* Y2NbIr3 (P63/mmc, hexagonal): GGA-PBEsol mean density of states in a window of roughly ±0.4 eV centred on E_F 0.682 states/eV per atom
* In4AlP2As3 (Imm2, orthorhombic), neutral As_In center (site 3 of 4), 30-atom simulation cell: r²SCAN average outward relaxation of the first-neighbor shell around the defect -0.011 Å, largest atomic shift in the host crystal 0.043 Å
* Zr3Cr2N5 (C2/m, monoclinic): HSE12s magnetic moment 0.44 μB per atom
* Ba2AgSbO6 (I4/m, tetragonal): HSE calculated VBM–CBM gap 2.07 eV
* niobium monoxide (Pm-3m, cubic), Li_Nb center, x_Li = 8.33%: GGA-PBEsol mean density of states in a window of roughly ±0.4 eV centred on E_F 0.368 states/eV per atom
* calcium orthovanadate (R-3m, rhombohedral): HSE formation energy -2.95 eV atom⁻¹ [observed: Ca3V2O8 (R3c): formation enthalpy = -3782.5 kJ/mol (298 K)]
* U3Ga5 (Cmmm, orthorhombic): rVV10 formation energy -0.14 eV atom⁻¹
* V3WAl2C2 (P3m1, trigonal): GGA-PBEsol mean density of states in a window of roughly ±0.2 eV centred on E_F 0.535 states/eV per atom, polycrystalline shear modulus in the Voigt-Reuss-Hill approximation 139.3 GPa, polycrystalline Young's modulus (Hill) 336.7 GPa, c11 365.6 GPa, c12 77.93 GPa, c13 127.5 GPa
* LaPdGaAl (R3m, rhombohedral), Tl_Ga center, site fraction 1/8: GGA-PBEsol mean density of states in a window of roughly ±0.4 eV centred on E_F 0.686 states/eV per atom
* Cd2Mn3O8(110) surface (C2/m, monoclinic), 5.0-Å-thick slab: GGA-PBEsol (remark: not the ground state) magnetic moment 0.69 μB per atom
* Y4PtIn3 (P4/mmm), (110) surface, 12.5 Å film: vdW-DF3-opt2 (remark: doubtful: it includes the strain energy of another functional's geometry) E_surf 1.07 J m-2
* Ti6BP2 (P-62m, hexagonal): HSE mean density of states in a window of roughly ±0.4 eV centred on E_F 0.282 states/eV per atom
* MgCdHgS3(010) surface (Imm2, orthorhombic), 10.3-Å-thick slab: r2SCAN+rVV10+SOC (remark: doubtful: it includes the strain energy of another functional's geometry) E_surf 0.57 J m-2
* B2PAs (Cm), S substituting for P, under +1.2% of biaxial strain in the (10-10) plane ({211} on the underlying cubic axes), 1 in 9: GGA-PBEsol cell parameter a 5.663 Å, b-axis lattice constant 3.327 Å, c-axis lattice parameter 5.752 Å, average nearest-neighbor distance at the 4-coordinate dopant site 2.029 Å, ΔV/V (per-atom volumes) -0.211 %
* Ni3Cu(100) surface (Imm2, orthorhombic), 7.4-Å-thick slab: EAM (force field) E_surf 3.13 J m-2
* Al7P4Sb2As (P1, triclinic): vdW-DF2 (remark: doubtful) electron effective mass m* 0.37 m0
* Te2AsPS (C2/m, monoclinic): DFT-LDA electron effective mass m* 0.09 m0
* NaCdPS4 (I-4, tetragonal): DFT-LDA (remark: doubtful: it includes the strain energy of another functional's geometry) formation energy -0.67 eV atom⁻¹
* Y8ZnTe4Se3 (R-3m, rhombohedral), neutral Zn_Y center (next to 2 Se, 3 Te and 1 Zn), 32-atom simulation cell: HSE mean density of states in a window of roughly ±0.4 eV centred on E_F 0.330 states/eV per atom
* TiMnSb(100) surface (P4/nmm, tetragonal), 6.1-Å-thick slab: GGA-PBEsol (remark: doubtful) mean density of states in a window of roughly ±0.2 eV centred on E_F 0.852 states/eV per atom, electron spin polarization in an energy window around E_F -6.14 %, largest atomic spin magnetic moment 1.806 μ_B
* Ca2MgGa3Al4 (P-4m2): optB86b-vdW mean density of states in a window of roughly ±0.4 eV centred on E_F 0.298 states/eV per atom
* Eu2O2S (P-3m1, trigonal): r²SCAN mean density of states in a window of roughly ±0.2 eV centred on E_F 0.638 states/eV per atom, electron spin polarization in an energy window around E_F 100 %, largest atomic spin magnetic moment 5.939 μ_B
* BaCuAs (P213, cubic), Ca_Ba center, site fraction 1/16: r2SCAN+rVV10 substitution energy 0.38 eV
* CaCuAs (P-6m2, hexagonal): HSE calculated VBM–CBM gap 0.00 eV
* CsMnCrF6 (P312, trigonal), neutral Li_i center, supercell size: 27 atoms, reference: pure elements: vdW-DF-C09 (remark: doubtful: it includes the strain energy of another functional's geometry) defect formation energy -1.33 eV
* Zr4TiIn5(110) surface (P4/mmm, tetragonal), 8.7-Å-thick slab: GGA-PBEsol work function φ 3.96 eV
* HfScAl3 (C2, monoclinic): r²SCAN mean density of states in a window of roughly ±0.4 eV centred on E_F 0.609 states/eV per atom
* Ti2Nb3Ta2C7 (Cm, monoclinic), neutral Ta_Ti center (site 2 of 2), 42-atom simulation cell: MS-B86bl mean density of states in a window of roughly ±0.4 eV centred on E_F 0.321 states/eV per atom
* PdFe4Pt2 (Cm, monoclinic): SCAN+rVV10 magnetic moment 1.86 μB per atom
* MgLi2SiS4 (I-42m, tetragonal): r²SCAN formation energy -1.34 eV atom⁻¹
* Ta2Pt3S2Se8 (P-1, triclinic), Bi_Ta center, site fraction 1/4: SevenNet-0 (machine-learned potential) (remark: doubtful: it includes the strain energy of another functional's geometry) substitution energy 1.47 eV
* Fe5Rh, slab model of the (100) surface, approximately 13 Å thick, with Cu on the outermost Fe sites: HSE calculated VBM–CBM gap 0.00 eV